Formula  Case  Theory  Remark  Result
(101) face of alpha-cristobalite SiO2 carrying 4.9 hydroxyls per square nanometre as single silanols  F atom (in F4P; bonded to P; F-P 1.60 Å; one of 2 alike) of reacted PF5 (split into F4HOP (with OH from the slab, with no bond to the surface) and F (on Si)), coverage = 0.61/nm2  PBEsol ΔSCF on r2SCAN+rVV10 geometries  not checked against measurements; other products may be lower  F 1s chemical shift referenced to gas-phase PF5, mean of 5 F bonded to P -2.19 eV
HfO2(001) (monoclinic, clean surface)  F atom (bonded to Si, and to Hf of the surface; F-Si 1.71 Å, F-surface Hf 2.20 Å) of intact adsorbed SiF4, coverage = 0.95/nm2  HSE06 ΔSCF on r2SCAN+rVV10 geometries  not checked against measurements; the surface is metastable, as it has a lower form; at best metastable, as a reacted form is lower; a bond of the surface opens  F 1s BE shift (reference: F attached to Si in SiF4 vapor) -1.43 eV
clean GaAs(110)  F atom (bonded to Ga of the surface) of the adsorbed product of the step WF6 → WF5* + F*, coverage = 0.74/nm2  r2SCAN ΔSCF on r2SCAN+rVV10 geometries  not checked against measurements; the product may have lower forms; less sure, as electrons probably drifted into a level that the hole pulls down  F 1s BE shift (reference: F attached to W in WF6 vapor) -5.26 eV; final-state relaxation contribution to the F 1s chemical shift from fluorine bonded to tungsten in the free WF6 molecule -1.87 eV